Computed values

| formula | case | functional | remark | shortest bond from adsorbate Cl to surface Zn [Å] | shortest bond from adsorbate Si to surface O [Å] | shortest bond from adsorbate H to surface Zn [Å] | largest change in silicon-chlorine bond length on adsorption [Å] | largest change in silicon-hydrogen bond length on adsorption [Å] |
|---|---|---|---|---|---|---|---|---|
| SiHCl3 adsorbate on a clean wurtzite ZnO(10-10) slab | molecularly adsorbed at 0.75 per nm² | r2SCAN+rVV10 | at best metastable, as a reacted form is lower in r2SCAN+rVV10 | 2.32 | 1.65 | 1.65 | 0.332 | 0.222 |